Within r2SCANh, Na2CrF4 (P21/c) (remark: the magnetic order is undecided) is found to have a net spin moment of 0.6 Bohr magnetons per atom. Within r2SCAN, PrIr₃B₂ (P6/mmm, no. 191) is found to have a ΔHf of -0.7 eV/atom. Within r2SCAN+rVV10, a Ca₃CuAg(102) slab (P2₁/m, no. 11) is found to have an E_vac − EF of 2.6 eV. Within HSE06, ordered GeTe₀.₅Se₀.₅ (R3̄m, no. 166) is found to have a net spin moment of 0.0 Bohr magnetons per atom. an ilmenite sodium metabismuthate(0001) slab (R3̄, no. 148) (atoms: as cut) was studied in r2SCAN+rVV10, where its depth of the valence band maximum below the vacuum level in semilocal DFT equals 5.14 eV and its E_vac − E_CBM (semilocal DFT) equals 3.41 eV. Y4ZrSi3 (P-31m) was studied in r2SCAN, where its net spin moment equals 0.0 Bohr magnetons per atom. H in an interstitial position (Hᵢ) in Ag₂Ga₂Se₃S (C2, no. 5) was studied in the study of a defect in DD-RSH-CAM (with r2SCAN's lattice and size correction), where its donor level below the CBM (DD-RSH-CAM) equals 0.28 eV, its EA − E_VBM of the defect (DD-RSH-CAM) equals 1.89 eV, its DD-RSH-CAM energy separation between the deepest defect level and the nearer of the VBM and CBM equals 0.28 eV and its E_f(H_i⁺) at the VBM (DD-RSH-CAM, relative to H₂ gas) equals 0.17 eV. Within r2SCAN, VNi (P4/mmm, no. 123) is found to have an E_form of the lowest-energy stoichiometric antisite pair of 1.09 eV. Within r2SCAN, a Zr₅RuSb₃(112̄2) slab (P6₃/mcm, no. 193) is found to have a surface energy per unit area of 1.2 J/m2. an orthorhombic cobalt monophosphide(010) slab was studied in r2SCAN, where its ΔE_ads of undissociated NH₃ at the r²SCAN level equals -0.79 eV. a chalcopyrite lithium gallium ditelluride(110) slab (I4̄2d, no. 122) was studied in band alignment in G0W0 (on r2SCAN's bands) (remark: about 0.3 eV less on a face of like energy), where its ionization energy (G0W0) equals 6.52 eV, its depth of the G0W0 quasiparticle conduction band edge below the vacuum level equals 3.57 eV and its depth of the G₀W₀ valence band maximum below the water oxidation level at pH 7 equals 1.27 eV. LiMgInSe₃ (Cm, no. 8) was studied in r2SCAN+rVV10, where its ΔHf equals -1.2 eV/atom. Within r2SCAN, a ZrNb₂Tc(015) slab (Immm, no. 71) is found to have an E_vac − EF of 3.9 eV. Ba₂CoO₄ (I4/mmm, no. 139) was studied in r2SCAN, where its ΔHf equals -2.2 eV/atom. a ScTaN₂(101̄1) slab (P6₃/mmc, no. 194) was studied in r2SCAN, where its surface energy per unit area equals 2.7 J/m2. Within r2SCAN, Y₁₅MoAu₁₆ (Fm3̄m, no. 225) is found to have a theoretical density of 10.45 g cm⁻³, an energy relative to competing phases of 109 meV atom⁻¹, an atomisation energy per atom of 4.63 eV/atom and a density of states at the Fermi energy of 0.47 per eV per atom.